{"formula": "enargite-type Cu3SbS4", "case": "In(Sb), 1 in 4", "xc": "r2SCAN+D3(BJ)", "remark": "doubtful: it includes the strain energy of another functional's geometry", "substitution energy [eV]": -1.36}
{"formula": "MgHOF", "sg": "Pnma, no. 62", "case": "P(O), 1 in 8", "xc": "DFT-LDA", "remark": "doubtful: it includes the strain energy of another functional's geometry", "substitution energy [eV]": 8.01}
{"formula": "ZrTaIr2", "sg": "P4/mmm, no. 123", "case": "Co(Ir), 1 in 16", "xc": "HSE06 hybrid DFT", "substitution energy [eV]": 1.75}
{"formula": "HgZn3Se2Te2", "sg": "P3m1, no. 156", "case": "P(Se) (next to 4 Zn), 1 in 8", "xc": "DFT (PBEsol)", "substitution energy [eV]": 1.10}
{"formula": "WMoS2Te2", "case": "Se(S) (next to 1 Mo and 2 W) in a sheet, 1 in 12", "xc": "r2SCAN meta-GGA", "substitution energy [eV]": 0.26}
{"formula": "Sb2AsS2", "sg": "C2/m, no. 12", "case": "W(As), 1 in 6", "xc": "r2SCAN+D3(BJ)-ATM+SOC", "substitution energy [eV]": 3.59}
{"formula": "Ag2HgSnS2Te2", "sg": "C2, no. 5", "case": "As(S), 1 in 8", "xc": "mBEEF", "remark": "doubtful: it includes the strain energy of another functional's geometry", "substitution energy [eV]": 0.90}
{"formula": "orthorhombic mercury monoxide", "case": "As(Hg), 1 in 16", "xc": "HSE06 hybrid DFT", "remark": "doubtful: it includes the strain energy of another functional's geometry", "substitution energy [eV]": 0.08}
{"formula": "purple gold (AuAl2)", "case": "Ni(Au), 1 in 8", "xc": "SOGGA11", "substitution energy [eV]": 0.36}
{"formula": "Ca2Ir2GaSi", "sg": "P4mm", "case": "Na substituting for Ca (8-fold site), 1 in 8", "xc": "SevenNet-l3i5 (machine-learned potential)", "substitution energy [eV]": 1.06}
{"formula": "zinc metasilicate (ZnSiO3)", "sg": "Ibam, no. 72", "case": "Ga(Si), 1 in 12", "xc": "DFT (PBEsol)", "substitution energy [eV]": 5.50}
{"formula": "alpha-As2Te3", "sg": "C2/m", "case": "Cd substituting for As (6-fold site), 1 in 12", "xc": "optB88-vdW", "remark": "doubtful: it includes the strain energy of another functional's geometry", "substitution energy [eV]": -0.34}